HfNbSeTe₃ (space group Pm, No. 6); PBEsol (remark: doubtful: it includes the strain energy of another functional's geometry); ΔEf: -0.7 eV per atom
NiCo3Ge3Si (space group R3), -2.4% biaxial strain in the (10-10) plane; PBEsol; theoretical VBM–CBM gap: 0.0 eV